Simulation summary

compound	symmetry	method	remark	formation energy from the elements [eV per atom]
tetragonal MgSn<sub>5</sub>O<sub>6</sub>	P4mm, no. 99	LDA	doubtful: it includes the strain energy of another functional's geometry	-1.67